Calculations on the gas-phase reaction Hf(CH3O)(MeCp)2(CH3) + Si(OH)(NH2)3 → Hf(OSi(NH2)3)(CH3O)(MeCp)2 + CH4 (second reactant: a molecular model of a silanol on nitride; surface modeled: silicon nitride) with transition-state theory with Eckart tunneling on PW6B95-D3(BJ)//ωB97X-D3(BJ) (remark: not checked against measurements) yield a log10 k_HPL at 100 °C (k in cm³/molecule/s) of -20.6, a log10 k_HPL at 200 °C (k in cm³/molecule/s) of -20.0, a log10 k_HPL at 300 °C (k in cm³/molecule/s) of -19.6 and a log10 k_HPL at 400 °C (k in cm³/molecule/s) of -19.3.
With transition-state theory with Eckart tunneling on ωB97M-V//ωB97X-D3(BJ), we obtain for the gas-phase reaction Si(CH3)3(OCH3) + Si(OCH3)(OSiH3)3 → Si(CH3)3(OSi(OSiH3)3) + CH3OCH3 (second reactant: a molecular model of a methoxy group; surface modeled: silica) (remark: not checked against measurements) a log10 k_HPL at 100 °C (k in cm³/molecule/s) of -59.6, a log10 k_HPL at 200 °C (k in cm³/molecule/s) of -50.7, a log10 k_HPL at 300 °C (k in cm³/molecule/s) of -44.9 and a log10 k_HPL at 400 °C (k in cm³/molecule/s) of -40.7.
With transition-state theory with Eckart tunneling on r2SCAN-D4//ωB97X-D3(BJ), we obtain for the metathesis reaction TaBr5(g) + SiH3N(CH3)2(g) → Ta(N(CH3)2)Br4(g) + SiH3Br(g) (remark: not checked against measurements) a log10 k_HPL at 100 °C (k in cm³/molecule/s) of -21.3, a log10 k_HPL at 200 °C (k in cm³/molecule/s) of -20.3, a log10 k_HPL at 300 °C (k in cm³/molecule/s) of -19.6 and a log10 k_HPL at 400 °C (k in cm³/molecule/s) of -19.1.
Calculations on the gas-phase silylation CoCp2 + SiH4 → Co(SiH3)Cp + CpH with transition-state theory with Eckart tunneling on PBE0-D3(BJ)//ωB97X-D3(BJ) (remark: not checked against measurements; part of the path wasn't followed, so the barrier may be higher; needs a change of spin, so may be far slower) yield a log_10(k∞/cm³ molecule⁻¹ s⁻¹) at 100 °C on the doublet surface of -28.5, a log_10(k∞/cm³ molecule⁻¹ s⁻¹) at 200 °C on the doublet surface of -25.2, a log_10(k∞/cm³ molecule⁻¹ s⁻¹) at 300 °C on the doublet surface of -23.0 and a log_10(k∞/cm³ molecule⁻¹ s⁻¹) at 400 °C on the doublet surface of -21.4.
With transition-state theory with Eckart tunneling on PBE0-D3(BJ)//ωB97X-D3(BJ), we obtain for the gas-phase oxidative addition MoCp2 + SiH2Cl2 → MoH(SiHCl2)Cp2 (remark: the same calculation in ωB97M-V missed its lab check on rates; needs a change of spin, so may be far slower; may be far slower at low pressure) a log10 of the triplet-channel high-pressure limiting rate coefficient in cm³ molecule⁻¹ s⁻¹ at 100 °C of -14.8, a log10 of the triplet-channel high-pressure limiting rate coefficient in cm³ molecule⁻¹ s⁻¹ at 200 °C of -14.9, a log10 of the triplet-channel high-pressure limiting rate coefficient in cm³ molecule⁻¹ s⁻¹ at 300 °C of -14.9 and a log10 of the triplet-channel high-pressure limiting rate coefficient in cm³ molecule⁻¹ s⁻¹ at 400 °C of -14.9.
Calculations on Ru(CH2CHCHCH2)(CO)2 + SiH2Cl2 → Ru(CH2CHCHCH2)(SiH2Cl)Cl(CO)2 (gas phase, oxidative addition) with transition-state theory with Eckart tunneling on PW6B95-D3(BJ)//ωB97X-D3(BJ) (remark: the same calculation in ωB97M-V missed its lab check on rates; overstated, as the saddle lies below the reactants; may be far slower at low pressure) yield a log10 k_HPL at 100 °C (k in cm³/molecule/s) of -14.7, a log10 k_HPL at 200 °C (k in cm³/molecule/s) of -15.0, a log10 k_HPL at 300 °C (k in cm³/molecule/s) of -15.1 and a log10 k_HPL at 400 °C (k in cm³/molecule/s) of -15.2.
Calculations on the gas-phase abstraction InCl3 + H → InCl2 + HCl with transition-state theory with Eckart tunneling on PW6B95-D3(BJ)//ωB97X-D3(BJ) (remark: overstated, as the saddle lies below the reactants) yield a log10 k_HPL at 100 °C (k in cm³/molecule/s) of -10.0, a log10 k_HPL at 200 °C (k in cm³/molecule/s) of -10.0, a log10 k_HPL at 300 °C (k in cm³/molecule/s) of -10.0 and a log10 k_HPL at 400 °C (k in cm³/molecule/s) of -10.0.
With transition-state theory with Eckart tunneling on CCSD(T)//ωB97X-D3(BJ), we obtain for the reaction SiCl(CH3)3(g) + Si2H6(g) → CH3SiCl(CH3)SiH3(g) + SiH3CH3(g) (remark: not checked against measurements) a log10 k_HPL at 100 °C (k in cm³/molecule/s) of -64.6, a log10 k_HPL at 200 °C (k in cm³/molecule/s) of -54.2, a log10 k_HPL at 300 °C (k in cm³/molecule/s) of -47.4 and a log10 k_HPL at 400 °C (k in cm³/molecule/s) of -42.6.
With transition-state theory with Eckart tunneling on PW6B95-D3(BJ)//ωB97X-D3(BJ), we obtain for the gas-phase reaction Si(CH3)3(OCH3) + Si(NH2)(OSiH3)3 → Si(CH3)3(NH2) + Si(OCH3)(OSiH3)3 (second reactant: a molecular model of an amino group on oxide; surface modeled: silicon oxynitride) (remark: not checked against measurements) a log10 k_HPL at 100 °C (k in cm³/molecule/s) of -29.8, a log10 k_HPL at 200 °C (k in cm³/molecule/s) of -27.5, a log10 k_HPL at 300 °C (k in cm³/molecule/s) of -25.9 and a log10 k_HPL at 400 °C (k in cm³/molecule/s) of -24.8.
With transition-state theory with Eckart tunneling on PW6B95-D3(BJ)//ωB97X-D3(BJ), we obtain for the gas-phase reaction Ru(C2H5)Cp(CO) + SiF(OH)(OSiH3)2 → RuH(OSiF(OSiH3)2)(C2H5)Cp(CO) (second reactant: a molecular model of a silanol beside a fluoride; surface modeled: silica) (remark: not checked against measurements) a log10 k_HPL at 100 °C (k in cm³/molecule/s) of -26.6, a log10 k_HPL at 200 °C (k in cm³/molecule/s) of -24.7, a log10 k_HPL at 300 °C (k in cm³/molecule/s) of -23.4 and a log10 k_HPL at 400 °C (k in cm³/molecule/s) of -22.5.
With transition-state theory with Eckart tunneling on r2SCAN-D4//ωB97X-D3(BJ), we obtain for the gas-phase reaction Ru(C2H5)Cp(CO) + HOSiH2OSiH2OH → RuH(OSiH2OSiH2OH)(C2H5)Cp(CO) (second reactant: a molecular model of a pair of neighbouring silanols; surface modeled: silica) (remark: not checked against measurements; a proton relay through the neighboring OH wasn't searched, and can be far lower) a log10 k_HPL at 100 °C (k in cm³/molecule/s) of -23.4, a log10 k_HPL at 200 °C (k in cm³/molecule/s) of -22.1, a log10 k_HPL at 300 °C (k in cm³/molecule/s) of -21.1 and a log10 k_HPL at 400 °C (k in cm³/molecule/s) of -20.5.
With transition-state theory with Eckart tunneling on PBE0-D3(BJ)//ωB97X-D3(BJ), we obtain for the gas-phase silylation Ti(N(CH3)2)2Cl2 + SiH4 → Ti(N(CH3)2)(SiH3)Cl2 + HN(CH3)2 (remark: not checked against measurements) a log10 k_HPL at 100 °C (k in cm³/molecule/s) of -31.1, a log10 k_HPL at 200 °C (k in cm³/molecule/s) of -27.4, a log10 k_HPL at 300 °C (k in cm³/molecule/s) of -25.0 and a log10 k_HPL at 400 °C (k in cm³/molecule/s) of -23.2.
With transition-state theory with Eckart tunneling on PW6B95-D3(BJ)//ωB97X-D3(BJ), we obtain for the gas-phase ligand-exchange reaction SiH2Cl2 + AlI3 → SiHCl2I + AlHI2 (remark: not checked against measurements) a log10 k_HPL at 100 °C (k in cm³/molecule/s) of -24.6, a log10 k_HPL at 200 °C (k in cm³/molecule/s) of -22.6, a log10 k_HPL at 300 °C (k in cm³/molecule/s) of -21.4 and a log10 k_HPL at 400 °C (k in cm³/molecule/s) of -20.4.
Calculations on MoBr4 + HI → MoBr3I + HBr (gas-phase protonolysis) with transition-state theory with Eckart tunneling on ωB97M-V//ωB97X-D3(BJ) (remark: this method missed its lab check on rates) yield a log10 k_HPL at 100 °C (k in cm³/molecule/s) of -21.4, a log10 k_HPL at 200 °C (k in cm³/molecule/s) of -19.6, a log10 k_HPL at 300 °C (k in cm³/molecule/s) of -18.4 and a log10 k_HPL at 400 °C (k in cm³/molecule/s) of -17.5.
Calculations on the gas-phase ligand-exchange reaction SiCl(CH3)3 + Zn(C2H5)2 → Si(CH2CH3)(CH3)3 + Zn(C2H5)Cl with transition-state theory with Eckart tunneling on r2SCAN-D4//ωB97X-D3(BJ) (remark: not checked against measurements) yield a log10 k_HPL at 100 °C (k in cm³/molecule/s) of -33.2, a log10 k_HPL at 200 °C (k in cm³/molecule/s) of -29.5, a log10 k_HPL at 300 °C (k in cm³/molecule/s) of -27.1 and a log10 k_HPL at 400 °C (k in cm³/molecule/s) of -25.4.
Calculations on the gas-phase reaction Ru(EtCp)(dmpd) + C6H5OH → Ru(OC6H5)(EtCp) + Hdmpd (second reactant: a molecular model of a phenolic hydroxyl; surface modeled: an oxidised carbon mask, or a resist; Hdmpd: 2,4-dimethyl-1,3-pentadiene, dmpd: 2,4-dimethylpentadienyl) with transition-state theory with Eckart tunneling on ωB97M-V//ωB97X-D3(BJ) (remark: not checked against measurements; part of the path wasn't followed, so the barrier may be higher) yield a log10 k_HPL at 100 °C (k in cm³/molecule/s) of -27.4, a log10 k_HPL at 200 °C (k in cm³/molecule/s) of -24.2, a log10 k_HPL at 300 °C (k in cm³/molecule/s) of -22.7 and a log10 k_HPL at 400 °C (k in cm³/molecule/s) of -21.8.